First-principles data

- monoclinic Ga$_2$O$_3$, C substitutional on O, three-coordinate oxygen site adjoining two Ga-centered tetrahedra, defect charge +4, carbon displaced on relaxation, akin to a vacancy-interstitial complex, scattering by free carriers excluded, 1 × 10^20 defects per cm³: PBEsol (partly with r2SCAN force constants) + T-matrix and Boltzmann transport (remark: the same calculation in r2SCAN missed its lab check on dopants that give free carriers; the longest shear waves are probably too slow; rough, as an atom is too loosely held to be harmonic) avg. phonon-defect scattering rate (ΔM only, f = 1 THz) 0.00027 ns⁻¹